DFT results

When LiSbN2 [R-3m] is calculated with r²SCAN, the magnetic moment is 0.00 μB per atom. We ran r2SCAN+U on CuSiO3 [No. 63] and found that its magnetic moment is 0.00 μB per atom.